Computed values

non-crystalline In-Ga oxide of metal composition In:Ga = 2:1, O atom (bonded to 1 In and 2 Ga; 2.52 Å from the defect) at an O vacancy holding two H (charge +2; as one H on metal and a hydroxyl; the missing O was bonded to 1 In and 2 Ga; nearest metals Ga at 2.0 Å, Ga at 2.1 Å, In at 2.4 Å, In at 3.0 Å and Ga at 3.7 Å)
functional: LAK on r2SCAN geometries
remark: such values missed their lab check; a learned potential made the glass
¹⁷O quadrupolar coupling constant C_Q: 4.70 MHz

amorphous phase of In-Ga-Zn-O with 2:3:1 cation stoichiometry, O atom (bonded to 2 In, 1 Ga and 1 Zn; 2.44 Å from the defect) at an O vacancy with one H 5.5 Å away (charge +1; as H on metal; the missing O was bonded to 1 In and 2 Ga; the metals nearest to the vacant site are Ga at 1.8 Å, Ga at 2.1 Å, In at 2.3 Å, Ga at 2.8 Å and Ga at 3.3 Å)
functional: HSE06 on r2SCAN geometries
remark: such values missed their lab check; a learned potential made the glass
¹⁷O quadrupolar coupling constant C_Q: -1.35 MHz

amorphous In-Zn oxide (In:Zn = 1:5), O atom (bonded to 2 In and 2 Zn; 3.01 Å from the defect) at an O vacancy holding one H (charge -1; as H on metal; the missing O was bonded to 2 In and 2 Zn; nearest metals Zn at 1.8 Å, In at 2.3 Å, In at 2.4 Å, Zn at 2.7 Å and Zn at 3.6 Å)
functional: HSE06 on r2SCAN geometries
remark: such values missed their lab check; a learned potential made the glass; it may ionize in a larger cell; metals trap two of the electrons, and in HSE06 such forms are almost never as stable as charge +1; the sign means little, as η is near 1
¹⁷O quadrupolar coupling constant C_Q: -2.27 MHz

amorphous phase of In-Ga-Zn-O with 3:2:1 cation stoichiometry, O atom (bonded to 2 In and 1 Ga; 2.74 Å from the defect) at an O vacancy holding one H (charge -1; as H on metal; the missing O was bonded to 1 In, 1 Ga and 2 Zn; nearest metals Ga at 1.8 Å, Zn at 1.8 Å, In at 2.4 Å, Zn at 2.4 Å and Ga at 2.6 Å)
functional: LAK on r2SCAN geometries
remark: such values missed their lab check; a learned potential made the glass; it may ionize in a larger cell; metals trap two of the electrons, and in HSE06 such forms are almost never as stable as charge +1
¹⁷O quadrupolar coupling constant C_Q: 4.12 MHz

non-crystalline In-Zn oxide of metal composition In:Zn = 2:1, O atom (bonded to 3 In and 1 Zn; 3.21 Å from the defect) at an O vacancy holding two H (charge 0; as two H on metals; the missing O was bonded to 4 In; nearest metals In at 2.1 Å, In at 2.3 Å, In at 2.4 Å, In at 2.8 Å and Zn at 3.7 Å)
functional: r2SCAN
remark: such values missed their lab check; a learned potential made the glass; the sign means little, as η is near 1
¹⁷O quadrupolar coupling constant C_Q: 1.55 MHz
η (EFG): 0.94

non-crystalline In-Zn oxide of metal composition In:Zn = 5:1, O atom (bonded to 3 In; 1.57 Å from the defect) at interstitial H (charge +1; as a hydroxyl; nearest metals In at 2.6 Å, In at 2.7 Å, In at 2.8 Å, In at 2.9 Å and In at 3.0 Å)
functional: r2SCAN
remark: such values missed their lab check; a learned potential made the glass
¹⁷O quadrupolar coupling constant C_Q: 3.20 MHz
η (EFG): 0.74

amorphous In-Ga oxide (In:Ga = 1:2), O atom (bonded to 2 In and 2 Ga; 3.85 Å from the defect) at interstitial H (charge -1; as H on metal; nearest metals Ga at 1.7 Å, In at 1.9 Å, Ga at 3.1 Å, Ga at 3.2 Å and In at 3.2 Å)
functional: LAK on r2SCAN geometries
remark: such values missed their lab check; a learned potential made the glass; usually not the lowest form at this charge; includes a lasting rearrangement of the glass
¹⁷O quadrupolar coupling constant C_Q: -1.06 MHz

non-crystalline Ga-Zn oxide of metal composition Ga:Zn = 2:1, O atom (bonded to 2 Ga and 1 Zn; 2.87 Å from the defect) at an O vacancy (charge 0; the missing O was bonded to 2 Ga and 1 Zn; nearest metals Ga at 1.5 Å, Ga at 1.5 Å, Zn at 2.3 Å, Ga at 2.9 Å and Ga at 3.3 Å)
functional: HSE06 on r2SCAN geometries
remark: such values missed their lab check; a learned potential made the glass
¹⁷O quadrupolar coupling constant C_Q: 5.29 MHz

non-crystalline Ga-Zn oxide of metal composition Ga:Zn = 1:2, O atom (bonded to 2 Ga and 1 Zn; 3.18 Å from the defect) at interstitial H (charge -1; as a hydroxyl; nearest metals Zn at 2.4 Å, Zn at 2.6 Å, Zn at 2.6 Å, Zn at 2.6 Å and Zn at 2.7 Å)
functional: HSE06 on r2SCAN geometries
remark: such values missed their lab check; a learned potential made the glass; metals trap two of the electrons, and in HSE06 such forms are almost never as stable as charge +1; includes a lasting rearrangement of the glass
¹⁷O quadrupolar coupling constant C_Q: 5.80 MHz

non-crystalline In-Ga oxide of metal composition In:Ga = 1:5, O atom (bonded to 3 Ga; 2.88 Å from the defect) at an O vacancy (charge +2; the missing O was bonded to 3 Ga; nearest metals Ga at 1.4 Å, Ga at 2.2 Å, Ga at 2.4 Å, Ga at 3.4 Å and Ga at 3.5 Å)
functional: HSE06 on r2SCAN geometries
remark: such values missed their lab check; a learned potential made the glass; the structure isn't a minimum in HSE06; includes a lasting rearrangement of the glass
¹⁷O quadrupolar coupling constant C_Q: 4.34 MHz

non-crystalline In-Zn oxide of metal composition In:Zn = 1:1, O atom (bonded to 3 In and 1 Zn at 2.09 to 2.21 Å), defect-free, quenched sample 7
functional: r2SCAN
remark: such values missed their lab check; a learned potential made the glass
¹⁷O quadrupolar coupling constant C_Q: -2.83 MHz
η (EFG): 0.26

non-crystalline In-Ga oxide of metal composition In:Ga = 1:1, O atom (bonded to 1 In and 2 Ga; 2.49 Å from the defect) at an O vacancy holding two H (charge 0; as two H on metals; the missing O was bonded to 3 Ga; nearest metals Ga at 1.6 Å, Ga at 2.1 Å, Ga at 2.4 Å, In at 3.3 Å and Ga at 3.4 Å)
functional: HSE06 on r2SCAN geometries
remark: such values missed their lab check; a learned potential made the glass; includes a lasting rearrangement of the glass
¹⁷O quadrupolar coupling constant C_Q: 6.10 MHz

amorphous phase of In-Ga-Zn-O with 4:1:1 cation stoichiometry, O atom (bonded to 2 In and 1 Ga; to 1 In and 2 Ga without the defect; 3.31 Å from the defect) at interstitial H (charge -1; as a hydroxyl; nearest metals Ga at 2.5 Å, Ga at 2.5 Å, In at 2.6 Å, In at 2.7 Å and In at 2.8 Å)
functional: r2SCAN
remark: such values missed their lab check; a learned potential made the glass; the structure isn't a minimum in HSE06; metals trap two of the electrons, and in HSE06 such forms are almost never as stable as charge +1
¹⁷O quadrupolar coupling constant C_Q: 4.01 MHz
η (EFG): 0.13

non-crystalline Ga2O3, O atom (bonded to 3 Ga; 3.11 Å from the defect) at interstitial H (charge +1; as a hydroxyl; nearest metals Ga at 2.3 Å, Ga at 2.3 Å, Ga at 2.5 Å, Ga at 2.5 Å and Ga at 3.1 Å)
functional: LAK on r2SCAN geometries
remark: such values missed their lab check; a learned potential made the glass
¹⁷O quadrupolar coupling constant C_Q: 6.05 MHz

amorphous phase of In-Ga-Zn-O with 10:1:1 cation stoichiometry, O atom (bonded to 3 In at 2.14 to 2.21 Å), defect-free, quenched sample 7
functional: HSE06 on r2SCAN geometries
remark: such values missed their lab check; a learned potential made the glass
¹⁷O quadrupolar coupling constant C_Q: 2.47 MHz

amorphous phase of In-Ga-Zn-O with 1:3:2 cation stoichiometry, O atom (bonded to 1 In, 2 Ga and 1 Zn; 2.81 Å from the defect) at an O vacancy holding one H (charge -1; as H on metal; the missing O was bonded to 2 Ga and 1 Zn; nearest metals Ga at 1.6 Å, Zn at 1.7 Å, Ga at 1.9 Å, Ga at 2.9 Å and Zn at 3.4 Å)
functional: HSE06 on r2SCAN geometries
remark: such values missed their lab check; a learned potential made the glass; it may ionize in a larger cell; metals trap two of the electrons, and in HSE06 such forms are almost never as stable as charge +1
¹⁷O quadrupolar coupling constant C_Q: 1.69 MHz

a-InGaZnO4 (cooling rate 270 K/ps), O atom (bonded to 2 In, 1 Ga and 1 Zn; to 2 In and 1 Ga without the defect; 3.73 Å from the defect) at an O vacancy with one H 4.0 Å away (charge +1; as H on metal; the missing O was bonded to 1 In and 2 Zn; the metals nearest to the vacant site are Zn at 1.8 Å, In at 2.2 Å, Zn at 2.3 Å, In at 2.8 Å and Ga at 3.1 Å)
functional: HSE06 on r2SCAN geometries
remark: such values missed their lab check; a learned potential made the glass; includes a lasting rearrangement of the glass
¹⁷O quadrupolar coupling constant C_Q: 5.41 MHz

non-crystalline Ga-Zn oxide of metal composition Ga:Zn = 1:1, O atom (bonded to 3 Ga; 2.90 Å from the defect) at an O vacancy (charge +2; the missing O was bonded to 1 Ga and 2 Zn; nearest metals Zn at 2.5 Å, Zn at 2.5 Å, Ga at 2.8 Å, Ga at 3.1 Å and Ga at 3.4 Å)
functional: r2SCAN
remark: such values missed their lab check; a learned potential made the glass; includes a lasting rearrangement of the glass
¹⁷O quadrupolar coupling constant C_Q: 5.13 MHz
η (EFG): 0.32

non-crystalline In-Zn oxide of metal composition In:Zn = 1:2, O atom (bonded to 1 In and 3 Zn; 2.63 Å from the defect) at interstitial H (charge +1; as a hydroxyl; nearest metals Zn at 2.4 Å, Zn at 2.5 Å, Zn at 2.6 Å, Zn at 2.7 Å and In at 2.7 Å)
functional: LAK on r2SCAN geometries
remark: such values missed their lab check; a learned potential made the glass
¹⁷O quadrupolar coupling constant C_Q: 4.78 MHz

amorphous phase of In-Ga-Zn-O with 3:1:1 cation stoichiometry, O atom (bonded to 1 In and 2 Ga; 3.97 Å from the defect) at an O vacancy holding two H (charge 0; as two H on metals; the missing O was bonded to 4 In; nearest metals In at 2.1 Å, In at 2.2 Å, In at 2.4 Å, In at 2.6 Å and In at 3.8 Å)
functional: LAK on r2SCAN geometries
remark: such values missed their lab check; a learned potential made the glass; the structure isn't a minimum in HSE06
¹⁷O quadrupolar coupling constant C_Q: 4.32 MHz

amorphous In-Ga oxide (In:Ga = 3:1), O atom (bonded to 4 In; 2.85 Å from the defect) at an O vacancy holding one H (charge +1; as H on metal; the missing O was bonded to 3 In and 1 Ga; nearest metals In at 2.0 Å, In at 2.4 Å, Ga at 2.5 Å, In at 2.6 Å and In at 2.8 Å)
functional: HSE06 on r2SCAN geometries
remark: such values missed their lab check; a learned potential made the glass; includes a lasting rearrangement of the glass
¹⁷O quadrupolar coupling constant C_Q: 3.82 MHz

amorphous phase of In-Ga-Zn-O with 1:3:6 cation stoichiometry, O atom (bonded to 1 Ga and 3 Zn; 3.55 Å from the defect) at an O vacancy (charge +2; the missing O was bonded to 2 Ga and 2 Zn; nearest metals Zn at 2.1 Å, Ga at 2.5 Å, Zn at 2.5 Å, Ga at 3.3 Å and Ga at 3.3 Å)
functional: HSE06 on r2SCAN geometries
remark: such values missed their lab check; a learned potential made the glass; includes a lasting rearrangement of the glass
¹⁷O quadrupolar coupling constant C_Q: -3.13 MHz

amorphous phase of In-Ga-Zn-O with 2:1:3 cation stoichiometry, O atom (bonded to 1 Ga and 3 Zn; 3.18 Å from the defect) at an O vacancy (charge +2; the missing O was bonded to 3 In and 1 Zn; nearest metals In at 2.3 Å, In at 2.3 Å, In at 2.4 Å, Zn at 2.8 Å and Zn at 3.3 Å)
functional: HSE06 on r2SCAN geometries
remark: such values missed their lab check; a learned potential made the glass
¹⁷O quadrupolar coupling constant C_Q: 2.99 MHz

non-crystalline Ga-Zn oxide of metal composition Ga:Zn = 1:5, O atom (bonded to 4 Zn; 3.79 Å from the defect) at interstitial H (charge -1; as a hydroxyl; nearest metals Zn at 2.3 Å, Zn at 2.3 Å, Zn at 2.4 Å, Zn at 2.4 Å and Zn at 2.5 Å)
functional: LAK on r2SCAN geometries
remark: such values missed their lab check; a learned potential made the glass; it may ionize in a larger cell; metals trap two of the electrons, and in HSE06 such forms are almost never as stable as charge +1; includes a lasting rearrangement of the glass
¹⁷O quadrupolar coupling constant C_Q: 1.43 MHz

amorphous phase of In-Ga-Zn-O with 1:4:1 cation stoichiometry, O atom (bonded to 1 In and 3 Ga; to 3 Ga without the defect; 2.98 Å from the defect) at an O vacancy (charge +2; the missing O was bonded to 1 In and 3 Ga; nearest metals Ga at 2.1 Å, Ga at 2.2 Å, Ga at 2.3 Å, In at 2.5 Å and Ga at 3.1 Å)
functional: LAK on r2SCAN geometries
remark: such values missed their lab check; a learned potential made the glass; includes a lasting rearrangement of the glass
¹⁷O quadrupolar coupling constant C_Q: 3.25 MHz

amorphous phase of In-Ga-Zn-O with 1:2:1 cation stoichiometry, O atom (bonded to 2 In and 2 Ga; 2.84 Å from the defect) at an O vacancy holding one H (charge +1; as H on metal; the missing O was bonded to 1 In and 2 Ga; nearest metals Ga at 1.9 Å, In at 2.1 Å, Ga at 2.4 Å, Zn at 2.8 Å and In at 3.6 Å)
functional: r2SCAN
remark: such values missed their lab check; a learned potential made the glass
¹⁷O quadrupolar coupling constant C_Q: -2.32 MHz
η (EFG): 0.56

non-crystalline Ga-Zn oxide of metal composition Ga:Zn = 5:1, O atom (bonded to 2 Ga and 2 Zn; 3.52 Å from the defect) at interstitial H (charge -1; as a hydroxyl; nearest metals Ga at 2.4 Å, Ga at 2.5 Å, Ga at 2.6 Å, Ga at 2.6 Å and Ga at 2.9 Å)
functional: LAK on r2SCAN geometries
remark: such values missed their lab check; a learned potential made the glass; metals trap two of the electrons; includes a lasting rearrangement of the glass
¹⁷O quadrupolar coupling constant C_Q: 2.51 MHz

amorphous phase of In-Ga-Zn-O with 1:1:2 cation stoichiometry, O atom (bonded to 2 Ga and 1 Zn; 2.90 Å from the defect) at an O vacancy (charge 0; the missing O was bonded to 2 Ga and 1 Zn; nearest metals Ga at 1.5 Å, Ga at 1.7 Å, Zn at 2.0 Å, Zn at 3.5 Å and Ga at 3.6 Å)
functional: LAK on r2SCAN geometries
remark: such values missed their lab check; a learned potential made the glass
¹⁷O quadrupolar coupling constant C_Q: 4.76 MHz